First-principles data

Q: What does DFT (PBEsol) give for cubic Fe<sub>3</sub>AlB (space group Pm-3m, cubic) (lattice fixed to that of Fe<sub>3</sub>AlC)?
A: The average nearest-neighbor distance ⟨d<sub>NN</sub>⟩ is 2.010 Å and the mean distance between the boron site and the 6 closest atoms is 1.856 Å.

Task: estimate the DFT (PBE) result for Sr2CaTi2O7 (space group I4mm) (+1.5% shear strain between [001] and [110]) (remark: doubtful: the cells may differ in a second way, such as a distortion that only some of them made, so their differences needn't come from the stated change).
Answer: average nearest-neighbor distance ⟨d<sub>NN</sub>⟩ 2.076 Å, shortest Sr–neighbor distance in the first coordination shell 2.399 Å and maximum first-shell bond length around strontium 2.831 Å